When the reaction BuSH → SBu* + H* (by S-H scission; BuSH = butanethiol) on clean Cu(100) surface (cell footprint 1.01 nm²) is calculated with r²SCAN+rVV10 (remark: this method missed its lab check on barriers), the activation barrier from the adsorbed state is 0.33 eV and the transition-state energy referenced to the reactants at infinite separation is -0.92 eV.